According to PBEsol, a sheet of AsVSe4 (remark: doubtful) has a work function Φ of 5.2 eV.
At the PBE level, a sheet of MoTiSe4 (keeping the WMoSe4 lattice) shows a work function Φ of 5.4 eV.
At the PBE level, a sheet of Sn2NbSSe5 (remark: doubtful) shows a work function Φ of 5.3 eV.
At the RPBE level, a sheet of TaMoS4 shows a work function Φ of 5.9 eV.
According to r²SCAN, a sheet of ordered Ta0.5Nb0.5MoSe4 (uniaxial strain of +1.5% in the sheet plane, transverse to the shortest primitive vector, no Poisson relaxation) has a work function Φ of 5.6 eV.
At the PBEsol level, a sheet of carbon (remark: doubtful) shows a work function Φ of 4.3 eV.
At the PBEsol level, a sheet of NbScSe6 (remark: doubtful) shows a work function Φ of 5.4 eV.
At the PBEsol level, a sheet of NbOS (remark: doubtful) shows a work function Φ of 6.0 eV.
According to PBEsol, a sheet of SnVSe4 (uniaxial strain of +1% parallel to the shortest primitive vector) has a work function Φ of 5.4 eV.
At the r²SCAN level, a sheet of FeNiPBr (uniaxial strain of -0.8% in the sheet plane, transverse to the shortest primitive vector) (remark: doubtful) shows a work function Φ of 4.9 eV.
At the PBE level, a sheet of GeSb2Se4 (remark: doubtful) shows a work function Φ of 4.8 eV.
At the PBE level, a sheet of WTaS4 shows a work function Φ of 5.8 eV.
According to MS2, a sheet of Re2Se3S (on the lattice of Ta2Se3S) (remark: doubtful) has a work function Φ of 4.9 eV.
According to PBE, a sheet of zirconium ditelluride (uniaxial strain of +0.5% parallel to the shortest primitive vector) has a work function Φ of 4.8 eV.
At the PBE level, a sheet of cobalt ditelluride shows a work function Φ of 4.9 eV.
According to LDA, a sheet of MnSiS3 (remark: doubtful) has a work function Φ of 4.5 eV.